{"formula": "one F atom replacing one O atom in amorphous In-Ga-Zn oxide (In:Ga:Zn atomic ratio 2:1:1)", "case": "at an O site originally bonded to Zn at 1.94 Å, In at 2.12 Å, In at 2.14 Å, In at 2.19 Å", "xc": "DD-PBE0", "remark": "a learned potential made the glass; not checked against measurements; one site in one model", "Fermi level, counted upwards from the conduction band minimum, at which the ion takes two electrons and parts into a neutral O vacancy and a distant ion (charge +1) [eV]": 0.29}
{"formula": "F_O in amorphous In-Ga oxide (In:Ga = 1:5)", "case": "at an O site originally bonded to Ga at 1.83 Å, Ga at 1.95 Å, Ga at 1.95 Å", "xc": "DD-PBE0", "remark": "a learned potential made the glass; not checked against measurements; one site in one model", "Fermi level, counted upwards from the conduction band minimum, at which the ion takes two electrons and parts into a neutral O vacancy and a distant ion (charge +1) [eV]": 0.31}
{"formula": "Cl_O in amorphous In-Zn oxide (In:Zn = 1:5)", "case": "at an O site originally bonded to Zn at 1.98 Å, Zn at 2.01 Å, In at 2.16 Å, In at 2.23 Å", "xc": "HSE06 (relaxed in HSE06)", "remark": "a learned potential made the glass; not checked against measurements; one site in one model; may include the glass's own relaxation", "Fermi level, counted upwards from the conduction band minimum, at which the ion takes two electrons and parts into a neutral O vacancy and a distant ion (charge +1) [eV]": 0.88}
{"formula": "F_O in amorphous In-Zn oxide (In:Zn = 1:3)", "case": "at an O site originally bonded to Zn at 1.92 Å, Zn at 2.15 Å, In at 2.17 Å, In at 2.43 Å", "xc": "HSE06", "remark": "a learned potential made the glass; not checked against measurements; one site in one model", "Fermi level, counted upwards from the conduction band minimum, at which the ion takes two electrons and parts into a neutral O vacancy and a distant ion (charge +1) [eV]": 0.83}
{"formula": "F_O in amorphous Ga-Zn oxide (Ga:Zn = 1:5)", "case": "at an O site originally bonded to Ga at 1.81 Å, Zn at 1.86 Å, Zn at 1.92 Å", "xc": "HSE06 (relaxed in HSE06)", "remark": "a learned potential made the glass; not checked against measurements; one site in one model", "Fermi level, counted upwards from the conduction band minimum, at which the ion takes two electrons and parts into a neutral O vacancy and a distant ion (charge +1) [eV]": 0.08}
{"formula": "one F atom replacing one O atom in amorphous In-Ga-Zn oxide (In:Ga:Zn atomic ratio 3:1:1)", "case": "at an O site originally bonded to In at 2.12 Å, In at 2.24 Å, In at 2.34 Å, In at 2.37 Å", "xc": "DD-PBE0", "remark": "a learned potential made the glass; not checked against measurements; one site in one model; includes a lasting rearrangement of the glass", "Fermi level, counted upwards from the conduction band minimum, at which the ion takes two electrons and parts into a neutral O vacancy and a distant ion (charge +1) [eV]": 0.57}
{"formula": "one F atom replacing one O atom in amorphous In-Ga-Zn oxide (In:Ga:Zn atomic ratio 5:1:6)", "case": "at an O site originally bonded to Zn at 2.02 Å, Zn at 2.03 Å, In at 2.17 Å, In at 2.19 Å", "xc": "HSE06 (relaxed in HSE06)", "remark": "a learned potential made the glass; not checked against measurements; one site in one model", "Fermi level, counted upwards from the conduction band minimum, at which the ion takes two electrons and parts into a neutral O vacancy and a distant ion (charge +1) [eV]": 0.85}
{"formula": "fluorine substituting for oxygen in amorphous InGaZnO4", "case": "at an O site originally bonded to Ga at 1.81 Å, Zn at 2.00 Å, In at 2.10 Å", "xc": "HSE06", "remark": "a learned potential made the glass; not checked against measurements; one site in one model", "Fermi level, counted upwards from the conduction band minimum, at which the ion takes two electrons and parts into a neutral O vacancy and a distant ion (charge +1) [eV]": 0.35}
{"formula": "one F atom replacing one O atom in amorphous In-Ga-Zn oxide (In:Ga:Zn atomic ratio 1:3:2)", "case": "mean over sites", "xc": "HISS", "remark": "a learned potential made the glass; not checked against measurements", "Fermi level, counted upwards from the conduction band minimum, at which the ion takes two electrons and parts into a neutral O vacancy and a distant ion (charge +1) [eV]": -0.09}
{"formula": "one Cl atom replacing one O atom in amorphous In-Ga-Zn oxide (In:Ga:Zn atomic ratio 4:1:1)", "case": "at an O site originally bonded to Zn at 1.96 Å, In at 2.09 Å, In at 2.14 Å, In at 2.20 Å", "xc": "r2SCAN", "remark": "a learned potential made the glass; not checked against measurements; one site in one model; includes a lasting rearrangement of the glass", "Fermi level, counted upwards from the conduction band minimum, at which the ion takes two electrons and parts into a neutral O vacancy and a distant ion (charge +1) [eV]": 0.89}
{"formula": "F on O's site in amorphous In-Ga-Zn oxide (In:Ga:Zn = 1:1:2)", "case": "mean over sites", "xc": "HSE06", "remark": "a learned potential made the glass; not checked against measurements", "Fermi level, counted upwards from the conduction band minimum, at which the ion takes two electrons and parts into a neutral O vacancy and a distant ion (charge +1) [eV]": 0.30}
{"formula": "F_O in amorphous Ga-Zn oxide (Ga:Zn = 1:1)", "case": "at an O site originally bonded to Ga at 1.85 Å, Ga at 1.89 Å, Zn at 1.97 Å", "xc": "DD-PBE0", "remark": "a learned potential made the glass; not checked against measurements; one site in one model; a lower form exists", "Fermi level, counted upwards from the conduction band minimum, at which the ion takes two electrons and parts into a neutral O vacancy and a distant ion (charge +1) [eV]": -0.30}
{"formula": "one F atom replacing one O atom in amorphous In-Ga-Zn oxide (In:Ga:Zn atomic ratio 1:3:6)", "case": "at an O site originally bonded to Zn at 1.93 Å, Zn at 1.98 Å, Zn at 2.00 Å, Zn at 2.11 Å", "xc": "HISS", "remark": "a learned potential made the glass; not checked against measurements; one site in one model", "Fermi level, counted upwards from the conduction band minimum, at which the ion takes two electrons and parts into a neutral O vacancy and a distant ion (charge +1) [eV]": 0.25}
{"formula": "F on O's site in amorphous In-Ga-Zn oxide (In:Ga:Zn = 4:2:3)", "case": "at an O site originally bonded to Ga at 1.85 Å, In at 2.09 Å, In at 2.14 Å", "xc": "DD-PBE0", "remark": "a learned potential made the glass; not checked against measurements; one site in one model", "Fermi level, counted upwards from the conduction band minimum, at which the ion takes two electrons and parts into a neutral O vacancy and a distant ion (charge +1) [eV]": 0.48}
{"formula": "F on O's site in amorphous In-Ga-Zn oxide (In:Ga:Zn = 5:1:3)", "case": "at an O site originally bonded to Zn at 2.06 Å, In at 2.09 Å, In at 2.12 Å, In at 2.46 Å", "xc": "HISS", "remark": "a learned potential made the glass; not checked against measurements; one site in one model", "Fermi level, counted upwards from the conduction band minimum, at which the ion takes two electrons and parts into a neutral O vacancy and a distant ion (charge +1) [eV]": 0.69}
{"formula": "one F atom replacing one O atom in amorphous In-Ga-Zn oxide (In:Ga:Zn atomic ratio 1:1:4)", "case": "at an O site originally bonded to Ga at 1.84 Å, Zn at 1.99 Å, In at 2.18 Å, Zn at 2.25 Å", "xc": "HSE06", "remark": "a learned potential made the glass; not checked against measurements; one site in one model", "Fermi level, counted upwards from the conduction band minimum, at which the ion takes two electrons and parts into a neutral O vacancy and a distant ion (charge +1) [eV]": 0.47}